DFT results

LaCuSn [P6<sub>3</sub>/mmc] by PBE+D3 (remark: doubtful: it includes the strain energy of another functional's geometry) → ΔE<sub>f</sub> -0.5 eV per atom
SnSiO4 [I-4] by SevenNet-l3i5 (machine-learned potential) → ΔE<sub>f</sub> -2.0 eV per atom
PdRuFe<sub>4</sub> [Cmmm], 1/1 superlattice by RPBE (remark: doubtful: it includes the strain energy of another functional's geometry) → ΔE<sub>f</sub> 0.1 eV per atom